{"compound": "clean 4H-SiC (112̄0)", "system": "C atom (bonded to H and 2 C, and to C of the surface) of intact adsorbed aniline, adsorbed at an areal density of 0.93/nm²", "method": "r²SCAN ΔSCF on r²SCAN+rVV10 geometries", "C 1s binding energy (referenced to the vacuum level of the adsorbate-free surface, calibrated to one measured line) [eV]": 290.71, "C 1s BE shift from the substrate signal [eV]": 2.91, "initial-state term of ΔEB(C 1s) relative to the substrate line [eV]": 2.25, "final-state contribution to the C 1s core-level shift relative to the substrate peak [eV]": 0.66}
{"compound": "diamond(111), with one H on each top C atom", "system": "surface C atom (bonded to 3 C, and to Mo of the adsorbate; 0.1 Å above the adsorbate-free surface's top heavy atom) beside the adsorbed product of the step C-H* + MoO2Cl2 → C-MoO2Cl* + HCl, coverage 1.14 per nm²", "method": "HSE06 ΔSCF on r²SCAN+rVV10 geometries", "remark": "its lab check passed, but had no case like this; the product may have lower forms", "C 1s binding energy (referenced to the vacuum level of the adsorbate-free surface, calibrated to one measured line) [eV]": 288.11, "C 1s BE shift from the substrate signal [eV]": -0.12}
{"compound": "Si(100)-(2×1) with one OH and one H coadsorbed on each dimer in a non-alternating arrangement along the row", "system": "C atom (in a molecule with no bond to the surface; bonded to 2 O and C) of intact adsorbed CF3COOH, adsorbed at an areal density of 0.85/nm²", "method": "r²SCAN ΔSCF on r²SCAN+rVV10 geometries", "remark": "the surface is metastable, as it has a lower form; at best metastable, as a reacted form is lower; less sure, as electrons probably drifted into a level that the hole pulls down; a charge-transfer final state, so the main line may lie higher", "C 1s binding energy (referenced to the vacuum level of the adsorbate-free surface, calibrated to one measured line) [eV]": 293.08}
{"compound": "bare Ge(100), with buckled dimers (p(2×2))", "system": "C atom (in C6H18N3Zr; bonded to 3 H and N; C-N 1.47 Å) of the adsorbed product of the step Zr(NMe2)4 → Zr(NMe2)3* + NMe2*, coverage 0.78 per nm²", "method": "r²SCAN ΔSCF on r²SCAN+rVV10 geometries", "remark": "its lab check passed, but had no case like this; the product may have lower forms", "C 1s binding energy (referenced to the vacuum level of the adsorbate-free surface, calibrated to one measured line) [eV]": 290.94}
{"compound": "bare Mo(110) slab", "system": "C atom (bonded to 3 H and N; C-N 1.47 Å; one of 7 alike) of intact adsorbed Mo(NMe2)4, adsorbed at an areal density of 0.89/nm²", "method": "RPBE ΔSCF on r²SCAN+rVV10 geometries", "remark": "its lab check passed, but had no case like this; partly dissociated, with a bond stretched by over 18%", "binding energy of the C 1s photoemission line (zero at the Fermi level, calibrated using one measured line) [eV]": 285.30}
{"compound": "bare wurtzite ZnO(10-10)", "system": "C atom (in C2H5S; bonded to 2 H, C and S) of reacted EtSH (split into C2H5S (on Zn) and H (on O)), coverage 0.75 per nm²", "method": "r²SCAN ΔSCF on r²SCAN+rVV10 geometries", "remark": "its lab check passed, but had no case like this; other products may be lower", "C 1s binding energy (referenced to the vacuum level of the adsorbate-free surface, calibrated to one measured line) [eV]": 290.28}
{"compound": "a-SiO₂ (4.1 OH/nm²)", "system": "C atom (in C12H28HfO4; bonded to H, O and 2 C; C-O 1.48 Å, C-C 1.51 Å) of reacted Hf(OiPr)4 (split into C9H21HfO3 (on O) and C3H7O (on Si)), adsorbed at an areal density of 0.34/nm²", "method": "PBEsol ΔSCF on r²SCAN+rVV10 geometries", "remark": "its lab check passed, but had no case like this; one small patch, and a learned potential made the glass; the surface is metastable, as it has a lower form; other products may be lower", "C 1s binding energy (referenced to the vacuum level of the adsorbate-free surface, calibrated to one measured line) [eV]": 292.11}
{"compound": "(1̄11)-oriented monoclinic ZrO₂ with a hydroxylated surface holding 2.3 terminal OH, 2.3 bridged OH and 2.3 H₂O per square nanometre", "system": "C atom (in C2H6In; bonded to 3 H and In; one of 2 alike) of the adsorbed product of the step O-H* + InMe3 → O-InMe2* + CH4, adsorbed at an areal density of 0.75/nm²", "method": "HSE06 ΔSCF on r²SCAN+rVV10 geometries", "remark": "its lab check passed, but had no case like this; the product may have lower forms", "C 1s binding energy (referenced to the vacuum level of the adsorbate-free surface, calibrated to one measured line) [eV]": 288.80}
{"compound": "bare InP(110)", "system": "C atom (bonded to 3 H and Si; one of 2 alike) of intact adsorbed SiMe2(NMe2)2, coverage 0.68 per nm²", "method": "HSE06 ΔSCF on r²SCAN+rVV10 geometries", "remark": "its lab check passed, but had no case like this", "C 1s binding energy (referenced to the vacuum level of the adsorbate-free surface, calibrated to one measured line) [eV]": 289.47}
{"compound": "bare Pt(111)", "system": "C atom (in C9H15Pt; bonded to 2 H and C, and to Pt of the surface) of the adsorbed product of the step Pt(MeCp)Me3 → C9H15Pt* + H* (Pt(MeCp)Me3 dissociates at a C-H bond of the ring's methyl), coverage 0.94 per nm²", "method": "PBEsol ΔSCF on r²SCAN+rVV10 geometries", "remark": "its lab check passed, but had no case like this; the program warned about the relaxation's electronic state; the product may have lower forms", "binding energy of the C 1s photoemission line (zero at the Fermi level, calibrated using one measured line) [eV]": 283.92}
{"compound": "clean TiN(100) slab", "system": "C atom (bonded to H and C, and to Ti of the surface; one of 2 alike) of intact adsorbed C2H2, adsorbed at an areal density of 0.86/nm²", "method": "r²SCAN ΔSCF on r²SCAN+rVV10 geometries", "remark": "its lab check passed, but had no case like this", "binding energy of the C 1s photoemission line (zero at the Fermi level, calibrated using one measured line) [eV]": 282.36}
{"compound": "bare W(110) slab", "system": "C atom (in C8H10O2Ru; bonded to 3 H and C; one of 2 alike) of the adsorbed product of the step Ru(dmbd)(CO)3 → Ru(dmbd)(CO)2* + CO* (dmbd = 2,3-dimethylbutadiene), adsorbed at an areal density of 0.88/nm²", "method": "r²SCAN ΔSCF on r²SCAN+rVV10 geometries", "remark": "its lab check passed, but had no case like this; the product may have lower forms", "binding energy of the C 1s photoemission line (zero at the Fermi level, calibrated using one measured line) [eV]": 284.54}
{"compound": "bare Ru(0001) slab", "system": "C atom (in C7H9; bonded to H and 2 C, and to Ru of the surface; one of 4 alike) of the adsorbed product of the step Ru(EtCp)2 → Ru(EtCp)* + EtCp*, adsorbed at an areal density of 0.99/nm²", "method": "r²SCAN ΔSCF on r²SCAN+rVV10 geometries", "remark": "its lab check passed, but had no case like this; the product may have lower forms", "binding energy of the C 1s photoemission line (zero at the Fermi level, calibrated using one measured line) [eV]": 284.01}
{"compound": "GaN(0001) slab with a mixed top termination of 75% Ga–OH and 25% Ga–H₂O", "system": "C atom (in C5HF6O2, which has no bond to the surface; bonded to 3 F and C; one of 2 alike) of reacted hexafluoroacetylacetone (enol) (split into C5HF6O2 (with no bond to the surface) and H (on O)), adsorbed at an areal density of 0.95/nm²", "method": "PBEsol ΔSCF on r²SCAN+rVV10 geometries", "remark": "its lab check passed, but had no case like this; the slab has an unscreened polarization field; the surface is metastable, as it has a lower form; the slab's own field lowers the top's lines by roughly 0.2 eV against the substrate's; other products may be lower", "C 1s binding energy (referenced to the vacuum level of the adsorbate-free surface, calibrated to one measured line) [eV]": 296.80}
{"compound": "AlN(0001) surface with three F atoms per four surface Al atoms", "system": "C atom (bonded to 3 H and N; C-N 1.50 Å) of intact adsorbed HNMe2, adsorbed at an areal density of 1.00/nm²", "method": "PBEsol ΔSCF on r²SCAN+rVV10 geometries", "remark": "its lab check passed, but had no case like this; the slab has an unscreened polarization field; the slab's own field lowers the top's lines by roughly 0.55 eV against the substrate's; a bond of the surface opens", "C 1s binding energy (referenced to the vacuum level of the adsorbate-free surface, calibrated to one measured line) [eV]": 291.02}
{"compound": "clean anatase TiO₂(101) surface", "system": "C atom (bonded to H and 2 C, and to Ti of the surface) of intact adsorbed pyrrole, adsorbed at an areal density of 0.86/nm²", "method": "PBEsol ΔSCF on r²SCAN+rVV10 geometries", "C 1s binding energy (referenced to the vacuum level of the adsorbate-free surface, calibrated to one measured line) [eV]": 289.57}
{"compound": "bare Al(111) slab", "system": "C atom (in C4H10Ga; bonded to 3 H and C; one of 2 alike) of reacted GaEt3 (split into C4H10Ga (on Al) and C2H5 (on Al)), adsorbed at an areal density of 0.91/nm²", "method": "RPBE ΔSCF on r²SCAN+rVV10 geometries", "remark": "its lab check passed, but had no case like this; other products may be lower", "binding energy of the C 1s photoemission line (zero at the Fermi level, calibrated using one measured line) [eV]": 284.75}
{"compound": "clean β-Si₃N₄(0001) surface", "system": "C atom (in C2H5; bonded to 2 H and C, and to Si of the surface) of reacted C2H6 (split into C2H5 (on Si) and H (on N)), adsorbed at an areal density of 0.67/nm²", "method": "r²SCAN ΔSCF on r²SCAN+rVV10 geometries", "remark": "its lab check passed, but had no case like this; the surface is metastable, as it has a lower form; other products may be lower", "C 1s binding energy (referenced to the vacuum level of the adsorbate-free surface, calibrated to one measured line) [eV]": 289.13}
{"compound": "(001) facet of monoclinic-phase HfO₂, fluorinated to 7.6 bridging F per nm²", "system": "C atom (bonded to 2 H, O and C) of intact adsorbed EtOH, adsorbed at an areal density of 0.95/nm²", "method": "HSE06 ΔSCF on r²SCAN+rVV10 geometries", "remark": "its lab check passed, but had no case like this; one of several forms of this termination; the surface is metastable, as it has a lower form", "C 1s binding energy (referenced to the vacuum level of the adsorbate-free surface, calibrated to one measured line) [eV]": 292.47}
{"compound": "bare Ir(111)", "system": "C atom (bonded to 3 H and Si; one of 3 alike) of intact adsorbed SiMe3(OH), coverage 0.98 per nm²", "method": "RPBE ΔSCF on r²SCAN+rVV10 geometries", "remark": "its lab check passed, but had no case like this", "binding energy of the C 1s photoemission line (zero at the Fermi level, calibrated using one measured line) [eV]": 283.84}
{"compound": "bare C54-TiSi2(001)", "system": "C atom (bonded to O and S, and to Si and Ti of the surface) of intact adsorbed COS, coverage 0.64 per nm²", "method": "r²SCAN ΔSCF on r²SCAN+rVV10 geometries", "remark": "its lab check passed, but had no case like this; the thin slab distorts; the surface is metastable, as it has a lower form; partly dissociated, with a bond stretched by over 18%", "binding energy of the C 1s photoemission line (zero at the Fermi level, calibrated using one measured line) [eV]": 285.05}
{"compound": "amorphous InGaZnO4 with 6.9 OH per nm²", "system": "C atom (in C2H5Ga; bonded to 2 H, C and Ga) of the adsorbed product of the step O-H* + O-GaEt2* → (O)2GaEt* + C2H6 (earlier: GaEt3 binds at O-H and loses Et as C2H6), coverage 0.86 per nm²", "method": "PBEsol ΔSCF on r²SCAN+rVV10 geometries", "remark": "its lab check passed, but had no case like this; one small patch, and a learned potential made the glass; the surface is metastable, as it has a lower form; the product may have lower forms", "C 1s binding energy (referenced to the vacuum level of the adsorbate-free surface, calibrated to one measured line) [eV]": 288.84}
{"compound": "hydroxylated α-Al2O3(0001), with 15.3 bridging OH per nm²", "system": "C atom (in a molecule with no bond to the surface; bonded to 3 H and C) of intact adsorbed HexSH, coverage 0.73 per nm²", "method": "HSE06 ΔSCF on r²SCAN+rVV10 geometries", "remark": "its lab check passed, but had no case like this", "C 1s binding energy (referenced to the vacuum level of the adsorbate-free surface, calibrated to one measured line) [eV]": 289.49}
{"compound": "bare NiSi(010), in the setting Pnma, whose b is the shortest axis", "system": "C atom (bonded to 2 H, N and C; one of 6 alike) of intact adsorbed Ta(NtBu)(NEt2)3, coverage 0.44 per nm²", "method": "RPBE ΔSCF on r²SCAN+rVV10 geometries", "remark": "its lab check passed, but had no case like this; the thin slab distorts; the surface is metastable, as it has a lower form", "binding energy of the C 1s photoemission line (zero at the Fermi level, calibrated using one measured line) [eV]": 286.29}